DFT (r2SCAN) run on K3InP2 (Ibam) (remark: without LO-TO splitting) finished: top optical phonon = 272 cm-1
DFT (LDA) run on Ti2CoAl (F-43m) (remark: without LO-TO splitting) finished: top optical phonon = 348 cm-1
hybrid DFT (HSE06) run on BaLaAuO4 (I4mm) (remark: without LO-TO splitting) finished: top optical phonon = 731 cm-1
DFT-PBEsol run on Cu2ZnI4 (I-42m), -1% uniaxial strain along [100] (remark: without LO-TO splitting) finished: top optical phonon = 175 cm-1
MACE-MPA-0 (machine-learned potential) run on Sc3InS6 (R3) (remark: without LO-TO splitting) finished: top optical phonon = 324 cm-1
DFT-PBEsol run on W5Mo (P4/mmm), on the lattice of Nb5Mo (remark: without LO-TO splitting) finished: top optical phonon = 203 cm-1
DFT-PBEsol run on ScGaN2 (P3m1), -1.5% uniaxial strain along [1-100] (remark: without LO-TO splitting) finished: top optical phonon = 623 cm-1
DFT (r2SCAN) run on Ba2SrRuO6 (I4/m), -1.5% biaxial strain in the (001) plane, other dimensions held (remark: not the ground state; without LO-TO splitting) finished: top optical phonon = 758 cm-1
DFT-PBEsol run on TaVN2 (P-6) (remark: without LO-TO splitting) finished: top optical phonon = 737 cm-1
vdW-DF2 run on YZr2N3 (P-3m1) (remark: without LO-TO splitting) finished: top optical phonon = 440 cm-1
DFT-PBEsol run on Si4S7O (P1), on the lattice of Ge4S7O (remark: without LO-TO splitting) finished: top optical phonon = 963 cm-1
DFT-PBEsol run on InGaAl3Sb5 (Imm2) (remark: without LO-TO splitting) finished: top optical phonon = 327 cm-1